Computed values

Within r2SCAN, MgRuSi in P4/nmm is found to have a volume of 17 Å³/atom.
VPO4·H2O in C2/c was studied in r²SCAN+U, where its volume equals 10 Å³/atom.
Cd4Be3Si3O12S in P-43n was studied in r2SCAN, where its volume equals 13 Å³/atom.
Na₅V₃F₁₄ in Cccm was studied in r²SCAN+U, where its volume equals 12 Å³/atom.
MgRh₂B₂ in Fddd was studied in r2SCAN, where its volume equals 13 Å³/atom.
Within r²SCAN+U, cubic quadruple perovskite PbMn₇O₁₂ is found to have a volume of 10 Å³/atom.
Within r2SCAN, Ce3CBi in Pm-3m is found to have a volume of 26 Å³/atom.
Rb2CeTbSe4 in P2/m was studied in r²SCAN+rVV10, where its volume equals 32 Å³/atom.
Within r²SCAN+rVV10, BaSrMnTe₃ in Cmcm is found to have a volume of 36 Å³/atom.
HfZrN₂I₂ in Pmm2 was studied in r²SCAN+rVV10, where its volume equals 24 Å³/atom.
Within r²SCAN+rVV10, Cs2RbHoCl6 in P21/c is found to have a volume of 35 Å³/atom.
Ba6SbAs2I3 in C2/m was studied in r²SCAN+rVV10, where its volume equals 43 Å³/atom.